## fcc In, spin-orbit: if heavy
linear response in r²SCAN results
electron-phonon interaction constant λ: 1.43
experiment: In (I4/mmm): electron–phonon coupling constant 0.81 (empirical value)

## BaNa<sub>3</sub>Ge<sub>3</sub> (P6<sub>3</sub>/m)
linear response in PBEsol results
electron-phonon interaction constant λ: 0.29

## NiCaGe<sub>2</sub> (Cmcm)
linear response in r²SCAN results
electron-phonon interaction constant λ: 0.43

## Sc<sub>5</sub>Li<sub>3</sub>Se<sub>8</sub> (R-3m)
linear response in r²SCAN results
electron-phonon interaction constant λ: 0.23

## Mo<sub>7</sub>Nb<sub>9</sub> (Pm-3m)
linear response in r²SCAN results
electron-phonon interaction constant λ: 0.32

## RuSrSi<sub>2</sub> (P2<sub>1</sub>/m)
linear response in r²SCAN results
electron-phonon interaction constant λ: 0.33

## NaCl-type DySe
linear response in PBEsol results
electron-phonon interaction constant λ: 0.75

## Ga<sub>2</sub>MgY<sub>2</sub> (P4/mbm)
linear response in r²SCAN results
electron-phonon interaction constant λ: 0.39

## Pt
linear response in r²SCAN results
electron-phonon interaction constant λ: 0.61
experiment: electron–phonon coupling constant 0.6 (empirical, from tunnelling, Tc and specific heat)

## Ti3PdC2 (P63/mmc)
linear response in r²SCAN results
electron-phonon interaction constant λ: 0.56

## Nb<sub>2</sub>ZrC<sub>2</sub> (R-3m), spin-orbit: if heavy
linear response in r²SCAN results
electron-phonon interaction constant λ: 0.24

## SmPtGa (Pnma)
linear response in r²SCAN results
electron-phonon interaction constant λ: 0.58

## Os<sub>12</sub>Sc<sub>2</sub>P<sub>7</sub> (P-6)
linear response in r²SCAN results
electron-phonon interaction constant λ: 0.49

## Ga<sub>5</sub>Pd<sub>3</sub>Er<sub>2</sub> (Cmc2<sub>1</sub>)
linear response in r²SCAN results
electron-phonon interaction constant λ: 0.56